DFT results

## Na$_{2}$GeN$_{2}$ (C2/m)
PBEsol results
⟨d$_{NN}$⟩ (Ge site, 2-fold coordination): 1.695 Å

## Ge$_{2}$H$_{7}$NS (Cc)
r2SCAN+rVV10 results
⟨d$_{NN}$⟩ (Ge site, 2-fold coordination): 1.529 Å

## Ga$_{2}$Mn$_{2}$Y$_{2}$Ge (C2/m)
r2SCAN results
⟨d$_{NN}$⟩ (Ge site, 2-fold coordination): 2.277 Å